DFT results

formula & space group & functional & result \\
\hline
Y$_6$Si$_2$Bi & Immm, orthorhombic & r²SCAN & n(Bi 6p) per atom summed over filled states 3.7; mean energy of the filled bismuth 6p states measured from the Fermi level -3.20 eV \\
TiMn2B2 & I4/mmm & r²SCAN & n(Ti 3d) per atom summed over filled states 2.8; mean energy of the filled titanium 3d states measured from the Fermi level -2.67 eV; n(Mn 3d) per atom summed over filled states 5.7; mean energy of the filled manganese 3d states measured from the Fermi level -3.09 eV; n(B 2p) per atom summed over filled states 2.8; mean energy of the filled boron 2p states measured from the Fermi level -4.15 eV \\
K$_3$PrTm$_2$Se$_6$ & C2/m, monoclinic & r2SCAN+rVV10 & n(K 3p) per atom summed over filled states 6.0; K 3p-band center vs. VBM (occupied states) -13.15 eV; n(Pr 5d) per atom summed over filled states 1.8; n(Tm 5d) per atom summed over filled states 1.8; n(Se 4p) per atom summed over filled states 4.9; Se 4p-band center vs. VBM (occupied states) -1.55 eV \\
Hf$_3$NiIr$_2$ZnGa$_2$ & Amm2, orthorhombic & r²SCAN & n(Zn 3d) per atom summed over filled states 9.9; mean energy of the filled zinc 3d states measured from the Fermi level -7.18 eV; n(Ga 4s) per atom summed over filled states 1.1; mean energy of the filled gallium 4s states measured from the Fermi level -6.99 eV; n(Ga 4p) per atom summed over filled states 2.5; mean energy of the filled gallium 4p states measured from the Fermi level -3.29 eV \\
Cu$_2$Au$_3$Ga & Cmmm, orthorhombic & r²SCAN & n(Ga 4p) per atom summed over filled states 2.5; mean energy of the filled gallium 4p states measured from the Fermi level -4.53 eV \\
C10H14Cu2I2N4Se2 & P21/c & r2SCAN+rVV10 & n(H 1s) per atom summed over filled states 0.6; H 1s-band center vs. VBM (occupied states) -7.23 eV; n(Se 4p) per atom summed over filled states 4.4; Se 4p-band center vs. VBM (occupied states) -3.10 eV; n(I 5p) per atom summed over filled states 5.6; I 5p-band center vs. VBM (occupied states) -2.51 eV \\
Pt5Zn4Al & P4/mmm & r²SCAN & n(Pt 5d) per atom summed over filled states 9.2; mean energy of the filled platinum 5d states measured from the Fermi level -3.76 eV; n(Zn 3d) per atom summed over filled states 10; mean energy of the filled zinc 3d states measured from the Fermi level -7.53 eV; n(Al 3p) per atom summed over filled states 2.3; mean energy of the filled aluminum 3p states measured from the Fermi level -5.38 eV \\
La$_4$AgC & C2/c, monoclinic & r²SCAN & n(La 5d) per atom summed over filled states 2.2; mean energy of the filled lanthanum 5d states measured from the Fermi level -1.42 eV; n(La 4f) per atom summed over filled states 0.2; mean energy of the filled lanthanum 4f states measured from the Fermi level -1.27 eV; n(Ag 4d) per atom summed over filled states 9.8; mean energy of the filled silver 4d states measured from the Fermi level -4.80 eV \\